First-principles data

monoclinic BaThTe4 (space group C2/m, No. 12) | r²SCAN+D4 (remark: doubtful: it includes the strain energy of another functional's geometry) | energy of formation -1.49 eV/atom
RbFeMo2O8 (space group P-3m1), (10-10) surface, 14.6 Å film | PBEsol+U | net moment 0.42 μB/atom
Zr2InC MAX phase (space group P6_3/mmc, No. 194), tin incorporated on the indium sublattice, site fraction 1/8 | PBEsol | lattice constant a 3.333 Å | lattice constant c 14.88 Å | mean distance from the doped site to its 12 nearest neighbours 3.237 Å | change in volume per atom -0.154 %
orthorhombic ZrTa2Si6 (space group C222, No. 21) | r²SCAN | density of states within about 0.4 eV of the Fermi level 0.227 states/eV per atom
PtSeTe (space group P3m1), (11-20) surface, 11.8 Å film | PET-OMat-S (machine-learned potential) | surface energy 0.82 J/m2
tetragonal ordered Sn0.25Si0.25Ge0.5 (space group P-4m2, No. 115) | PBEsol | density of states within about 0.4 eV of the Fermi level 0.073 states/eV per atom | energy of mixing from SiGe and SnGe in the F-43m structure 46.19 meV/atom
RbAsF6 (space group R-3), (11-20) surface, 3.8 Å film | PBEsol+D3(BJ) | ionization energy 9.15 eV
orthorhombic ordered Hf0.75Zr0.25O2 (space group Amm2, No. 38), neutral interstitial hafnium, supercell size: 24 atoms, reference: pure elements | RPBE (remark: doubtful: it includes the strain energy of another functional's geometry) | defect formation energy 5.45 eV
3R-WS2 (space group R3m), Cl substituting for S (site 1 of 2), 1 in 32 | r²SCAN+rVV10 | substitution energy 1.70 eV
orthorhombic ordered NbW0.5Mo0.5Se4 (space group Pmm2, No. 25), neutral selenium monovacancy (next to 2 Mo and 1 Nb), supercell size: 24 atoms, reference: pure elements | MACE-MPA-0 (machine-learned potential) (remark: doubtful: it includes the strain energy of another functional's geometry) | defect formation energy 2.50 eV
trigonal GaAl5Sb6 (space group P3m1, No. 156), zinc incorporated on the aluminum sublattice (site 1 of 5), site fraction 1/15 | PET-OMAD-S+D3(BJ) (machine-learned potential) | substitution energy 0.55 eV
orthorhombic ordered Hf0.75Zr0.25N (space group Cmmm, No. 65), neutral antisite hafnium on the zirconium sublattice, +0.75% biaxial strain in the (001) plane (cubic {110}), 32-atom supercell | PBEsol | density of states within about 0.4 eV of the Fermi level 0.298 states/eV per atom
orthorhombic ScTaGe4(110) surface (space group F222, No. 22), 6.7-Å-thick slab | PBE | mean distance to the nearest neighbour 2.594 Å | distance between the film's outermost nuclei 6.295 Å | shortest distance between two atoms 2.545 Å
MoPt2 (space group Immm), (001) surface, 12.4 Å film | MEAM (force field) | surface energy 2.66 J/m2
orthorhombic ordered Hf0.5Ti0.5Si2 (space group Amm2, No. 38) | PET-OMAD-S (machine-learned potential) | shear modulus (Hill average) 94.17 GPa | Young's modulus (Hill average) 228.5 GPa
CuAl5O8 (space group Pmna) | MACE-MPA-0 (machine-learned potential) | volume 9.5 Å³/atom